First-principles data

compound & space group & functional & remark & net magnetization [μB/atom] & lab value \\
\hline
AlTaO4 & Cmmm & HSE & - & 0.0 & - \\
CsBaFe$_4$As$_4$ & Cmmm & r²SCAN & - & 0.0 & - \\
Ag$_8$V$_7$MoF$_{48}$ & P$\bar{1}$ & r²SCAN & - & 0.0 & - \\
Mg$_2$Rh$_3$Sb & P$\bar{3}$m1 & r²SCAN & - & 0.0 & - \\
Ti2Rh5Sn & Pbam & r²SCAN & - & 0.0 & - \\
ilmenite-type CoMnO$_3$ & - & r²SCAN & - & 0.0 & saturation moment per atom = 0.144 μB (ilmenite, extrapolated to 0 K and infinite field) \\
HfVAs & Pnma & r²SCAN & the magnetic order is undecided & 0.0 & - \\
Ni$_6$InTe$_2$ & I4mm & LDA & - & 0.0 & - \\